near-interface V_As–F defect at Al2O3 on the cation-terminated In0.5Ga0.5As(001) surface, depth 4.9 Å in In0.5Ga0.5As from interface 1, upper cation-terminated In0.5Ga0.5As(001)/Al2O3 interface | TASK (remark: one site in one model; shallow levels aren't counted; includes a wider rearrangement of the stack) | stable charge with the Fermi level at the VBM of In0.5Ga0.5As 2 e | stable charge with the Fermi level at the CBM of In0.5Ga0.5As 0.00 e
P_In near the pseudomorphic In0.5Ga0.5As/InP(001) heterointerface, distance into InP from interface 1: 1.0 Å, first coordination shell of 2 As and 2 P | HSE06 hybrid DFT (remark: one site in one model; shallow levels aren't counted) | stable charge with the Fermi level at the VBM of In0.5Ga0.5As 2 e | stable charge with the Fermi level at the CBM of In0.5Ga0.5As 1 e